Calculations on cubic bismuth oxide (Bi2O3) (I213, #199) with G0W0@r2SCAN (with r2SCAN's spin-orbit coupling added) yield a calculated direct bandgap Eg,dir (G0W0 with SOC) of 2.61 eV and a calculated minimum direct gap minus fundamental gap from G0W0 with spin-orbit coupling of 0.00 eV.
Calculations on rhombohedral BNH3F3 (R3m, #160) with G0W0@r2SCAN yield a calculated direct bandgap Eg,dir (G0W0 with SOC) of 12.57 eV and a calculated minimum direct gap minus fundamental gap from G0W0 with spin-orbit coupling of 0.00 eV.
With G0W0@r2SCAN (with r2SCAN's spin-orbit coupling added), we obtain for tetragonal HgAg2SiS4 (I-4, #82) a calculated direct bandgap Eg,dir (G0W0 with SOC) of 2.16 eV and a calculated minimum direct gap minus fundamental gap from G0W0 with spin-orbit coupling of 0.20 eV.
Calculations on rhombohedral cadmium orthoborate (Cd3(BO3)2) (R-3c, #167) with G0W0@r2SCAN (with r2SCAN's spin-orbit coupling added) yield a calculated direct bandgap Eg,dir (G0W0 with SOC) of 3.95 eV and a calculated minimum direct gap minus fundamental gap from G0W0 with spin-orbit coupling of 0.13 eV.